Relaxed structures from a DFT study of an In vacancy near the interface of HfO2 on In-terminated InAs(001)

They can include metastable forms and reference structures, such as a clean host or a free molecule. Learned potentials proposed many of the starting structures, and made any amorphous part.

A periodic cell (As80H4Hf84In95O190, charge +3), relaxed in HSE06:
453
Lattice="12.2171 12.2171 0 -12.2171 12.2171 0 -0.5656 0.4822 28.2393" pbc="T T T"
In -6.404 9.411 0.032
O -10.98 12.627 0.006
O 0.876 12.972 0.025
In -0.169 14.993 0.214
In 5.899 15.493 0.195
In -0.421 3.034 0.265
In -3.551 6.821 0.423
In -2.857 11.948 0.409
In 9.28 11.88 0.421
In -3.627 19.112 0.395
In 2.871 12.364 0.702
In 2.721 18.693 0.733
In 2.713 6.689 0.805
As -9.465 12.225 0.844
As -1.576 8.019 1.609
As -5.014 17.162 1.58
As -1.583 20.164 1.605
As 1.08 4.813 1.695
As -4.817 4.866 1.718
As -4.85 10.816 1.689
As 1.195 16.832 1.735
As 7.362 10.81 1.795
As 10.419 13.783 1.845
As -1.831 13.856 1.836
As -7.714 7.952 1.874
As 4.497 8.149 1.888
As 4.567 13.914 1.915
As 1.31 10.745 2.022
As 1.332 22.805 1.983
In -3.437 15.535 3.114
In 9.004 9.275 3.241
In -0.345 18.431 3.196
In -0.4 6.362 3.295
In 5.837 6.404 3.308
In -3.211 9.305 3.257
In 12.031 12.266 3.333
In 2.895 15.449 3.259
In 8.879 15.48 3.28
In -6.29 6.291 3.379
In 5.959 12.349 3.432
In -0.22 12.374 3.379
In 2.452 3.566 3.5
In 2.885 21.419 3.516
In 2.864 9.358 3.553
In -6.032 12.092 3.591
As 1.298 1.659 4.833
As -1.792 4.743 4.834
As 4.328 4.806 4.812
As -4.741 7.831 4.846
As 7.453 7.815 4.832
As 1.343 13.94 4.816
As -4.82 14.008 4.824
As -1.862 16.931 4.753
As 4.345 16.993 4.844
As 1.25 19.86 4.84
As 1.262 7.736 4.87
As 10.443 10.823 4.852
As -1.797 10.869 4.861
As 7.459 13.934 4.889
As -7.851 10.849 4.953
As 4.418 10.893 4.994
In -0.237 15.447 6.296
In -0.219 21.487 6.335
In -0.241 3.228 6.378
In -3.285 6.273 6.401
In 2.784 6.279 6.442
In -6.261 9.299 6.445
In -0.237 9.326 6.371
In 5.954 9.322 6.429
In -9.373 12.427 6.44
In -3.282 12.405 6.398
In 2.826 12.437 6.412
In 8.962 12.37 6.402
In -6.407 15.46 6.388
In 5.876 15.457 6.371
In 2.801 18.44 6.422
In -3.293 18.477 6.355
As 1.26 4.752 7.949
As -1.743 7.789 7.904
As 4.375 7.792 7.901
As 1.334 10.825 7.878
As -1.721 13.919 7.869
As 10.508 13.884 7.901
As 4.343 13.961 7.924
As -4.855 16.991 7.877
As 1.238 16.955 7.929
As 7.382 16.992 7.906
As -1.747 19.981 7.883
As 4.358 19.998 7.894
As 1.334 23.013 7.857
As 7.476 10.833 7.965
As -4.762 10.853 7.957
As -7.89 13.957 7.951
In -3.261 15.474 9.342
In -3.245 3.251 9.357
In 2.86 9.313 9.448
In -0.219 12.322 9.384
In -6.356 12.374 9.42
In 5.864 12.377 9.392
In -0.196 24.518 9.396
In 2.792 3.261 9.496
In -0.238 6.322 9.501
In 5.858 6.283 9.47
In -3.234 9.271 9.495
In 2.8 15.467 9.46
In -0.237 18.526 9.486
In 5.864 18.504 9.47
In -3.225 21.472 9.487
In 2.864 21.522 9.45
As -4.78 13.938 10.814
As 7.442 13.928 10.811
As -10.958 13.877 10.919
As 1.256 13.883 10.903
As -1.817 4.799 10.962
As 4.288 4.832 11.017
As -4.815 7.776 11.028
As 1.321 7.838 11.032
As -1.588 10.711 10.973
As -7.811 10.807 10.966
As 4.415 10.809 10.956
As -1.83 17.016 10.954
As 4.283 17.046 11.002
As -4.812 19.984 11.024
As 1.313 20.053 11.025
As -1.581 22.914 10.975
In -3.275 12.275 12.188
In 8.948 12.27 12.188
In -6.247 15.52 12.329
In 5.972 15.518 12.314
In -0.3 3.205 12.391
In -9.403 12.345 12.388
In 2.812 12.345 12.371
In -0.305 15.419 12.374
In -3.301 6.281 12.612
In 2.776 6.348 12.647
In -6.278 9.331 12.597
In 5.941 9.331 12.588
In -3.306 18.496 12.614
In 2.778 18.564 12.633
In -0.033 9.346 12.756
In -0.031 21.561 12.761
As -7.741 13.888 13.674
As -1.994 13.909 13.732
As 4.479 13.885 13.661
As 10.226 13.909 13.739
As -4.525 10.81 13.917
As 7.698 10.802 13.917
As 1.239 4.604 14.019
As 1.236 16.819 13.999
As -4.885 16.902 14.13
As 7.34 16.897 14.119
As -1.646 7.663 14.173
As 4.29 7.949 14.181
As -7.934 7.952 14.178
As -10.719 11.041 14.237
As 1.5 11.038 14.225
As -1.652 19.883 14.174
In -6.238 12.36 15.129
In 5.983 12.359 15.12
In -9.136 15.391 15.24
In 3.077 15.389 15.22
In -0.394 0.434 15.314
In -0.4 12.632 15.296
In -0.688 5.551 15.529
In -3.688 14.945 15.495
In 8.541 14.951 15.507
In -0.694 17.76 15.503
In -6.637 18.298 15.494
In 5.589 18.299 15.473
In -2.829 9.484 15.655
In -2.821 21.706 15.669
In -8.981 9.723 15.955
In 3.233 9.717 15.952
O -1.152 10.795 16.042
O -1.152 23.03 16.046
O -2.119 4.138 16.135
O 3.913 4.899 16.09
O -2.123 16.346 16.11
O 3.916 17.119 16.055
O -7.079 10.825 16.239
O 5.139 10.818 16.225
O -5.546 13.911 16.442
O 6.691 13.908 16.433
O 2.702 13.944 16.589
O -9.485 13.96 16.631
O -0.137 1.982 16.808
O -0.158 14.176 16.788
H -3.975 9.315 16.925
H 8.244 9.331 16.939
O -2.813 13.931 17.186
O 9.422 13.941 17.202
O 1.584 9.268 17.312
O 1.581 21.5 17.315
O 5.631 6.331 17.644
O -1.287 8.339 17.598
O 5.633 18.55 17.625
O -3.767 18.757 17.645
O -1.299 20.582 17.6
O -0.414 5.363 17.709
O -3.763 6.537 17.658
Hf -0.269 10.098 17.732
O -0.425 17.592 17.677
Hf -0.266 22.338 17.738
Hf -1.491 3.232 17.839
O -8.087 9.062 17.823
O 4.135 9.051 17.819
Hf -1.503 15.438 17.812
Hf -10.751 13.914 18.047
Hf 1.453 13.899 18.019
Hf 3.882 5.302 18.096
Hf 3.876 17.522 18.061
Hf -6.54 10.368 18.192
Hf 5.685 10.366 18.176
O 0.8 11.936 18.305
O -11.405 11.953 18.315
Hf -6.372 14.034 18.279
Hf 5.854 14.041 18.268
O 4.71 15.589 18.31
O -7.5 15.595 18.355
Hf -1.963 6.717 18.512
O -4.68 11.4 18.532
O 7.543 11.399 18.525
O -7.305 12.292 18.519
O 4.925 12.293 18.492
O 2.292 16.151 18.544
Hf -1.965 18.94 18.488
O 2.302 3.932 18.599
O -2.097 10.891 18.619
O 10.128 10.916 18.623
O 2.302 6.545 18.714
O 2.308 18.771 18.696
Hf -3.134 12.715 18.796
Hf 9.083 12.726 18.805
Hf -5.126 6.818 18.974
O -5.291 8.89 18.974
O 6.918 8.884 18.983
Hf -5.117 19.028 18.982
Hf 2.588 8.68 19.089
O -2.467 16.801 19.135
Hf 2.578 20.91 19.089
O 0.125 3.093 19.227
O -2.461 4.59 19.159
O 0.118 15.303 19.186
O -4.657 14.243 19.266
O 7.564 14.259 19.265
Hf 0.78 17.377 19.423
Hf 0.789 5.169 19.465
O -2.18 14.335 19.634
O -2.18 2.126 19.665
O 0.483 9.603 19.677
Hf -3.576 9.968 19.722
Hf 8.644 9.964 19.709
O -9.617 13.534 19.716
O 2.616 13.528 19.668
O 0.479 21.844 19.673
O -9.306 10.601 19.792
O 2.911 10.594 19.762
O -3.196 7.781 19.87
O -3.199 19.987 19.861
O -0.456 6.856 19.989
O 4.365 17.359 20.039
O -0.456 19.072 19.965
O -4.965 5.093 20.088
O 4.37 5.148 20.084
O -4.972 17.301 20.086
O -7.881 7.94 20.218
O 4.316 7.929 20.227
O 5.347 10.459 20.24
Hf 3.494 15.449 20.206
O -6.868 10.456 20.261
Hf -8.708 15.453 20.251
Hf -3.741 15.722 20.307
Hf 8.482 15.722 20.325
Hf -10.986 11.519 20.411
Hf 1.225 11.494 20.392
Hf 4.244 12.133 20.449
O -7.152 14.107 20.441
O 5.064 14.116 20.417
Hf -7.974 12.129 20.48
O -0.482 12.518 20.586
O 11.74 12.538 20.593
O -3.211 11.845 20.747
O 8.989 11.847 20.749
O 2.159 4.909 21.041
O 2.148 17.122 20.977
Hf -0.664 2.387 21.126
Hf -0.68 14.589 21.093
O 1.832 20.079 21.106
O 1.832 7.839 21.154
O -2.001 9.529 21.247
Hf -0.066 20.632 21.242
O -2 21.75 21.219
Hf -0.054 8.415 21.268
O -0.275 4.549 21.416
O -0.284 16.751 21.375
Hf 3.452 18.736 21.41
Hf 3.471 6.52 21.467
O -5.34 7.326 21.479
Hf -6.616 8.917 21.535
Hf 5.613 8.917 21.508
O -5.354 19.524 21.478
O -4.552 9.769 21.725
O 7.668 9.763 21.693
O 2.647 12.178 21.813
O 1.212 14.737 21.84
O -9.569 12.204 21.86
O -6.397 12.335 21.914
O 5.803 12.351 21.904
O 1.203 2.534 21.955
O -2.481 3.256 22.007
Hf -3.341 7.961 22.008
O -5.243 15.51 22.022
O -2.489 15.461 21.97
O 6.976 15.52 22.021
Hf -3.35 20.174 22
O -3.338 5.863 22.065
Hf -1.643 11.503 22.082
Hf 10.559 11.511 22.068
O -3.352 18.075 22.064
O 0.396 10.448 22.17
O 0.394 22.671 22.154
Hf -5.325 5.325 22.279
O -8.47 15.101 22.303
O 3.728 15.127 22.256
Hf -5.33 17.526 22.308
O 4.995 17.851 22.508
Hf -6.682 14.17 22.59
Hf 5.512 14.189 22.578
O -7.232 17.806 22.577
O -1.366 19.666 22.631
O -1.07 1.165 22.702
O -1.356 7.442 22.657
O -1.062 13.383 22.697
Hf -1.65 5.107 22.815
O 4.246 8.043 22.824
O -7.996 8.072 22.822
Hf -1.651 17.314 22.781
Hf 1.428 4.479 22.924
Hf 1.424 16.679 22.863
O 5.587 10.112 23.24
Hf -5.063 11.395 23.168
Hf 7.154 11.415 23.151
Hf 2.33 13.676 23.204
O -6.644 10.122 23.294
Hf -9.864 13.68 23.293
O 2.728 18.107 23.303
O 2.763 5.869 23.413
O 9.038 12.25 23.443
O -3.173 12.213 23.459
O 0.087 17.844 23.807
O 0.089 5.646 23.87
O -3.597 8.055 23.983
Hf -2.383 14.161 23.981
Hf 9.84 14.166 23.983
O -3.606 20.29 23.971
O -1.396 22.792 24.01
O -1.362 10.593 24.055
O -8.096 13.236 24.137
O -5.49 13.29 24.08
O 4.092 13.286 24.09
O 6.71 13.299 24.07
O -1.138 15.737 24.117
O -1.089 3.505 24.153
O -5.365 5.386 24.327
O -11.26 12.639 24.328
O 1.028 12.643 24.341
O 1.893 15.384 24.312
O -5.385 17.575 24.35
Hf 0.716 22.796 24.313
O 1.999 3.246 24.39
Hf 0.734 10.599 24.367
Hf 4.522 18.397 24.413
Hf 4.572 6.18 24.491
Hf -7.97 9.275 24.604
Hf 4.27 9.273 24.573
O -2.381 5.725 24.689
O 0.409 8.582 24.712
O -9.489 10.608 24.712
O 2.752 10.589 24.706
O -2.374 17.974 24.655
O 0.396 20.799 24.662
Hf -1.604 7.838 24.795
Hf -1.618 20.07 24.77
O -3.829 15.242 24.875
O 8.4 15.257 24.896
O -4.494 10.529 25.005
O 7.763 10.54 24.96
O 5.769 7.828 25.076
O -6.458 7.862 25.109
O 3.218 7.664 25.33
O 3.188 19.882 25.265
O 4.139 16.791 25.404
O -1.572 13.164 25.519
O 10.636 13.174 25.536
Hf -2.612 11.202 25.629
Hf 9.629 11.207 25.627
Hf -0.641 4.808 25.722
Hf -4.69 8.557 25.72
Hf 7.504 8.597 25.718
Hf -0.618 17.04 25.686
Hf -4.026 4.898 25.82
Hf -3.917 17.109 25.827
Hf -5.223 14.038 25.942
Hf 7.002 14.045 25.933
O -8.007 16.965 25.865
O -2.507 9.132 26.035
Hf 3.912 12.273 25.984
O -2.509 21.352 26.046
Hf 1.351 7.357 26.096
O 5.047 10.462 26.054
Hf -8.368 12.293 26.054
Hf 1.341 19.599 26.08
O -0.685 6.818 26.244
O 1.378 17.574 26.169
O -0.684 19.052 26.213
O 1.334 5.314 26.27
O -7.376 10.416 26.279
O 0.253 11.13 26.321
Hf -11.867 13.153 26.269
Hf 0.351 13.243 26.272
O -9.842 13.717 26.266
Hf 2.552 15.909 26.269
O 0.136 23.284 26.25
Hf 2.435 3.605 26.416
O 2.434 13.68 26.495
O -4.102 6.744 26.63
O -3.981 12.736 26.639
O 8.221 12.721 26.639
O 0.28 15.36 26.554
O -4.136 18.97 26.614
O 0.218 3.081 26.746
O -6.925 13.413 26.706
O 5.288 13.481 26.683
O -5.298 15.894 26.882
O 6.889 15.874 26.941
O -2.166 16.566 26.944
O -2.201 4.411 27.002
H 2.902 18.944 27.401
H 2.888 6.613 27.532
O 1.008 8.47 27.717
O -5.23 8.858 27.688
O 6.92 8.922 27.653
O -2.127 11.178 27.651
O 10.092 11.196 27.663
O 0.993 20.654 27.739
In -7.025 16.578 27.837
O 3.508 11.513 27.852
O -9.127 11.714 27.937
O 3.391 16.303 27.972
In -0.449 22.186 28.112
In -0.368 10.086 28.157
In 5.201 10.165 28.199
O -8.853 15.801 28.155

A periodic cell (As80H4Hf84In95O190, charge +2, net moment 1 μB), relaxed in HSE06:
453
Lattice="12.2171 12.2171 0 -12.2171 12.2171 0 -0.5656 0.4822 28.2393" pbc="T T T"
O 0.901 12.969 0.033
In -6.321 9.468 0.065
In -0.159 14.986 0.233
In 5.906 15.498 0.211
In -0.411 3.037 0.273
In -3.532 6.818 0.43
In -2.907 11.911 0.42
In 9.28 11.882 0.43
In -3.629 19.105 0.402
In 2.874 12.346 0.734
In 2.709 6.674 0.812
As -9.499 12.243 0.839
In 2.729 18.726 0.75
As -1.58 8.032 1.629
As -4.996 17.149 1.592
As -1.583 20.163 1.607
As 1.103 4.787 1.72
As -4.818 4.875 1.728
As 1.204 16.843 1.733
As 7.361 10.809 1.801
As -4.904 10.914 1.762
As -1.849 13.848 1.821
As 10.42 13.786 1.848
As -7.71 7.99 1.875
As 4.495 8.14 1.89
As 4.567 13.916 1.926
As 1.299 10.735 2.036
As 1.339 22.803 2
In 9.008 9.272 3.247
In -3.262 9.357 3.242
In -6.485 12.541 3.213
In -3.443 15.501 3.171
In -0.338 18.434 3.201
In -0.39 6.358 3.294
In 5.842 6.392 3.307
In 12.035 12.269 3.34
In 2.892 15.456 3.267
In 8.879 15.484 3.282
In -6.306 6.316 3.373
In 5.961 12.35 3.439
In -0.24 12.381 3.372
In 2.527 3.496 3.477
In 2.865 9.351 3.556
In 2.916 21.457 3.563
As 1.312 1.645 4.844
As -1.788 4.743 4.836
As 4.344 4.798 4.82
As -4.742 7.84 4.84
As 7.455 7.81 4.834
As 1.336 13.94 4.813
As -4.859 13.952 4.789
As -1.849 16.936 4.758
As 4.346 17 4.847
As 1.258 19.869 4.836
As 1.265 7.731 4.877
As 10.446 10.822 4.857
As -7.788 10.902 4.901
As -1.803 10.87 4.859
As 7.461 13.936 4.895
As 4.419 10.89 4.997
In -0.239 15.446 6.304
In -0.209 21.486 6.339
In -0.228 3.225 6.366
In -3.288 6.281 6.388
In 2.791 6.266 6.436
In -6.267 9.343 6.402
In -0.243 9.331 6.361
In 5.957 9.316 6.429
In -9.343 12.373 6.414
In -3.319 12.414 6.358
In 2.822 12.438 6.407
In 8.967 12.37 6.404
In -6.352 15.444 6.362
In 5.875 15.464 6.37
In -3.288 18.472 6.359
In 2.804 18.452 6.425
As 1.264 4.748 7.949
As -1.743 7.792 7.901
As 4.376 7.787 7.901
As 1.331 10.826 7.876
As -1.734 13.908 7.854
As 10.515 13.887 7.899
As -7.885 13.957 7.921
As 4.342 13.962 7.922
As -4.85 16.993 7.886
As 1.242 16.959 7.93
As 7.384 16.998 7.903
As -1.745 19.984 7.885
As 4.371 20.017 7.878
As 1.335 23.015 7.866
As 7.476 10.833 7.966
As -4.761 10.857 7.951
In -3.243 3.254 9.349
In -3.252 15.472 9.336
In 2.86 9.313 9.441
In -0.226 12.329 9.373
In -6.359 12.382 9.4
In 5.863 12.379 9.389
In 2.869 21.518 9.443
In -0.192 24.52 9.395
In 2.808 3.247 9.477
In -0.236 6.322 9.491
In 5.862 6.282 9.47
In -3.239 9.279 9.483
In 2.8 15.47 9.46
In -0.235 18.526 9.486
In 5.859 18.515 9.457
In -3.222 21.472 9.488
As -4.78 13.939 10.808
As 7.444 13.93 10.808
As -10.952 13.879 10.917
As 1.256 13.882 10.9
As -1.815 4.799 10.96
As 4.289 4.827 11.013
As -4.814 7.777 11.024
As 1.322 7.837 11.028
As -1.588 10.712 10.968
As -7.808 10.811 10.959
As 4.414 10.809 10.955
As -1.827 17.015 10.955
As 4.287 17.05 10.999
As -4.811 19.985 11.028
As 1.317 20.053 11.027
As -1.581 22.917 10.977
In -3.275 12.278 12.18
In 8.949 12.273 12.187
In -6.244 15.518 12.325
In 5.973 15.52 12.311
In -0.295 3.207 12.385
In -9.4 12.344 12.383
In 2.811 12.346 12.368
In -0.302 15.42 12.373
In -3.3 6.283 12.606
In 2.778 6.346 12.639
In -6.279 9.334 12.587
In 5.941 9.331 12.587
In -3.303 18.495 12.613
In 2.78 18.563 12.631
In -0.034 9.348 12.747
In -0.028 21.561 12.758
As -7.739 13.888 13.674
As -1.992 13.908 13.732
As 4.479 13.887 13.66
As 10.23 13.911 13.739
As -4.527 10.815 13.912
As 7.696 10.808 13.916
As 1.239 4.606 14.019
As 1.237 16.82 14.002
As -4.885 16.901 14.131
As 7.341 16.898 14.119
As -1.646 7.665 14.171
As 4.29 7.948 14.181
As -7.931 7.952 14.177
As -10.714 11.041 14.236
As 1.502 11.037 14.224
As -1.651 19.884 14.175
In -6.239 12.359 15.13
In 5.98 12.361 15.122
In -9.136 15.391 15.237
In 3.077 15.389 15.221
In -0.39 0.433 15.311
In -0.397 12.632 15.295
In -0.689 5.554 15.528
In -3.686 14.944 15.494
In 8.543 14.953 15.504
In -0.693 17.761 15.504
In -6.637 18.297 15.495
In 5.589 18.299 15.474
In -2.834 9.493 15.643
In -2.824 21.712 15.661
In -8.979 9.72 15.955
In 3.233 9.716 15.951
O -1.152 10.796 16.044
O -1.15 23.029 16.045
O -2.117 4.14 16.135
O 3.915 4.897 16.093
O -2.121 16.346 16.112
O 3.917 17.118 16.059
O -7.077 10.824 16.243
O 5.138 10.819 16.227
O -5.546 13.909 16.446
O 6.689 13.909 16.436
O 2.703 13.945 16.593
O -9.486 13.962 16.631
O -0.138 1.979 16.809
O -0.158 14.175 16.791
H -3.964 9.312 16.926
H 8.253 9.331 16.941
O -2.814 13.931 17.188
O 9.421 13.944 17.201
O 1.584 9.269 17.314
O 1.583 21.499 17.316
O 5.631 6.33 17.646
O -1.281 8.336 17.603
O 5.634 18.551 17.627
O -3.767 18.756 17.647
O -1.295 20.58 17.604
O -0.414 5.363 17.71
O -3.763 6.536 17.661
Hf -0.27 10.097 17.733
O -0.424 17.591 17.68
Hf -0.265 22.337 17.738
Hf -1.491 3.232 17.838
O -8.086 9.059 17.826
O 4.134 9.052 17.82
Hf -1.503 15.437 17.814
Hf -10.751 13.912 18.047
Hf 1.453 13.898 18.023
Hf 3.883 5.3 18.098
Hf 3.876 17.522 18.064
Hf -6.54 10.367 18.196
Hf 5.684 10.367 18.178
O 0.8 11.936 18.309
O -11.403 11.951 18.315
Hf -6.372 14.031 18.282
Hf 5.853 14.04 18.271
O 4.711 15.59 18.314
O -7.499 15.593 18.357
Hf -1.963 6.717 18.515
O -4.681 11.4 18.535
O 7.542 11.4 18.523
O -7.305 12.29 18.523
O 4.924 12.294 18.495
O 2.292 16.152 18.547
Hf -1.964 18.94 18.491
O 2.303 3.931 18.6
O -2.097 10.89 18.621
O 10.128 10.915 18.619
O 2.302 6.545 18.713
O 2.308 18.772 18.697
Hf -3.135 12.715 18.798
Hf 9.084 12.725 18.803
Hf -5.125 6.818 18.977
O -5.288 8.89 18.972
O 6.918 8.885 18.982
Hf -5.116 19.028 18.984
Hf 2.588 8.68 19.09
O -2.467 16.8 19.136
Hf 2.577 20.909 19.092
O 0.126 3.092 19.226
O -2.461 4.589 19.16
O 0.118 15.302 19.189
O -4.657 14.242 19.268
O 7.565 14.258 19.266
Hf 0.78 17.376 19.427
Hf 0.789 5.169 19.465
O -2.18 14.335 19.636
O -2.179 2.125 19.664
O 0.483 9.603 19.678
Hf -3.577 9.969 19.726
Hf 8.644 9.964 19.708
O -9.616 13.533 19.716
O 2.618 13.531 19.67
O 0.48 21.843 19.673
O -9.304 10.6 19.793
O 2.91 10.594 19.765
O -3.196 7.781 19.872
O -3.2 19.987 19.861
O -0.455 6.855 19.991
O 4.365 17.36 20.042
O -0.456 19.072 19.968
O -4.965 5.093 20.09
O 4.37 5.147 20.085
O -4.972 17.301 20.086
O -7.881 7.942 20.226
O 4.317 7.929 20.228
O 5.346 10.459 20.242
Hf 3.495 15.45 20.21
O -6.866 10.453 20.266
Hf -8.708 15.451 20.254
Hf -3.742 15.722 20.309
Hf 8.481 15.722 20.326
Hf -10.985 11.517 20.412
Hf 1.223 11.491 20.398
O -7.152 14.105 20.444
O 5.065 14.115 20.42
Hf -7.973 12.127 20.485
Hf 4.242 12.134 20.453
O -0.48 12.519 20.59
O 11.743 12.538 20.591
O -3.21 11.845 20.747
O 8.993 11.847 20.741
O 2.159 4.911 21.04
O 2.149 17.122 20.98
Hf -0.663 2.386 21.125
Hf -0.681 14.59 21.096
O 1.832 20.079 21.108
O 1.832 7.839 21.155
O -2.002 9.529 21.249
Hf -0.066 20.632 21.245
O -1.999 21.75 21.217
Hf -0.054 8.416 21.271
O -0.276 4.547 21.414
O -0.284 16.752 21.377
Hf 3.452 18.737 21.415
Hf 3.472 6.52 21.469
O -5.341 7.326 21.485
Hf -6.618 8.917 21.547
Hf 5.614 8.918 21.511
O -5.354 19.525 21.478
O -4.554 9.77 21.731
O 7.669 9.765 21.693
O 2.645 12.179 21.815
O 1.211 14.737 21.844
O -9.568 12.203 21.861
O -6.399 12.333 21.919
O 5.801 12.35 21.909
O 1.206 2.533 21.95
O -2.482 3.254 22.006
Hf -3.341 7.96 22.012
O -5.245 15.51 22.025
O -2.49 15.464 21.969
O 6.975 15.519 22.024
Hf -3.35 20.175 22.003
O -3.337 5.862 22.064
Hf -1.644 11.504 22.087
Hf 10.559 11.511 22.067
O -3.353 18.077 22.064
O 0.395 10.446 22.171
O 0.394 22.668 22.155
Hf -5.325 5.324 22.287
O -8.469 15.103 22.305
O 3.728 15.127 22.258
Hf -5.33 17.526 22.313
O 4.995 17.849 22.512
Hf -6.684 14.168 22.595
Hf 5.51 14.187 22.583
O -7.231 17.809 22.577
O -1.367 19.667 22.632
O -1.068 1.165 22.7
O -1.355 7.441 22.657
O -1.067 13.385 22.698
Hf -1.65 5.105 22.815
O 4.244 8.045 22.823
O -7.994 8.07 22.832
Hf -1.654 17.313 22.785
Hf 1.429 4.479 22.922
Hf 1.421 16.68 22.866
O 5.588 10.109 23.245
Hf -5.065 11.395 23.18
Hf 7.153 11.414 23.159
Hf 2.328 13.676 23.211
O -6.648 10.122 23.305
Hf -9.864 13.679 23.296
O 2.725 18.11 23.305
O 2.764 5.867 23.413
O 9.035 12.252 23.428
O -3.175 12.215 23.46
O 0.084 17.843 23.81
O 0.089 5.644 23.867
O -3.593 8.051 23.984
Hf -2.382 14.157 23.993
Hf 9.833 14.165 23.975
O -3.608 20.29 23.971
O -1.399 22.794 24.006
O -1.363 10.596 24.056
O -8.099 13.239 24.14
O -5.494 13.287 24.085
O 4.094 13.284 24.088
O 6.712 13.298 24.074
O -1.14 15.736 24.119
O -1.092 3.502 24.15
O -5.36 5.385 24.33
O -11.262 12.635 24.323
O 1.024 12.64 24.343
O 1.891 15.386 24.312
Hf 0.712 22.793 24.318
O 1.995 3.246 24.387
Hf 0.73 10.598 24.377
O -5.39 17.575 24.351
Hf 4.519 18.402 24.416
Hf 4.575 6.176 24.496
Hf -7.966 9.278 24.629
Hf 4.269 9.271 24.577
O -2.379 5.722 24.689
O 0.41 8.579 24.715
O -9.491 10.607 24.727
O 2.751 10.588 24.71
O -2.377 17.974 24.654
O 0.394 20.796 24.666
Hf -1.601 7.834 24.798
Hf -1.619 20.065 24.773
O -3.834 15.241 24.874
O 8.399 15.255 24.896
O -4.491 10.524 25.01
O 7.767 10.543 24.965
O 5.77 7.828 25.077
O -6.456 7.86 25.117
O 3.219 7.661 25.332
O 3.186 19.883 25.271
O 4.135 16.792 25.401
O -1.567 13.162 25.523
O 10.628 13.175 25.529
Hf -2.609 11.203 25.641
Hf 9.636 11.205 25.637
Hf -0.64 4.805 25.722
Hf -4.684 8.551 25.726
Hf 7.505 8.597 25.724
Hf -0.622 17.036 25.692
Hf -4.021 4.893 25.827
Hf -3.917 17.106 25.835
Hf -5.227 14.037 25.947
Hf 7.004 14.043 25.94
O -8.004 16.962 25.866
O -2.5 9.129 26.036
Hf 3.911 12.273 25.99
O -2.511 21.349 26.045
Hf 1.353 7.357 26.103
O 5.046 10.457 26.06
Hf -8.377 12.289 26.07
Hf 1.339 19.596 26.091
O -0.683 6.814 26.245
O 1.375 17.57 26.172
O -0.687 19.048 26.218
O 0.113 23.286 26.243
O 1.335 5.313 26.266
O -7.373 10.419 26.297
O 0.247 11.124 26.327
Hf -11.875 13.161 26.262
Hf 0.357 13.238 26.284
O -9.85 13.723 26.264
Hf 2.553 15.908 26.272
Hf 2.44 3.608 26.415
O 2.436 13.683 26.476
O -4.092 6.739 26.632
O -3.979 12.733 26.629
O 8.223 12.72 26.645
O 0.273 15.356 26.562
O -4.136 18.971 26.614
O 0.217 3.083 26.743
O -6.929 13.41 26.709
O 5.29 13.476 26.684
O -5.302 15.894 26.884
O 6.892 15.871 26.945
O -2.174 16.569 26.94
O -2.199 4.408 27.003
H 2.887 18.94 27.409
H 2.886 6.611 27.534
O 1.007 8.465 27.724
O -5.205 8.851 27.687
O 6.92 8.919 27.657
O -2.131 11.18 27.656
O 10.084 11.19 27.67
O 0.987 20.661 27.74
O 3.507 11.517 27.856
O -9.157 11.736 27.935
In -7.022 16.574 27.859
O 3.401 16.294 27.968
In -0.444 22.2 28.13
In -0.384 10.071 28.173
In 5.199 10.158 28.207
O -11.592 13.096 28.235
O -8.859 15.812 28.156
